| Crystal | System | Theory | Remark | Energy gained by binding F, relative to interstitial F 8.4 Å into GaAs, for E_F at the GaAs valence-band edge [eV] | E_b (positive = bound) vs. F_i at 8.4 Å depth in GaAs, E_F = (E_V + E_C)/2 of GaAs [eV] | Binding energy (positive if bound) relative to interstitial F 8.4 Å into the GaAs, Fermi level at the CBM of GaAs [eV] |
|---|---|---|---|---|---|---|
| a Ga dangling bond (backed by two As and one O) with added F near the interface of Al2O3 on Ga-terminated GaAs(001) | 0.5 Å into the GaAs from interface 2, the lower cation-terminated (001) face of GaAs against Al2O3 | HSE06 | one site in one model; the site was built around H, so may be tight; a lower structure may be missing; not checked against measurements | 2.11 | 2.46 | 1.88 |